Simulation summary

Formula; Theory; d_min(F–Ir), adsorbate F to surface Ir [Å]
atomic F adsorbed on Ir(111); rev-vdW-DF2; 1.96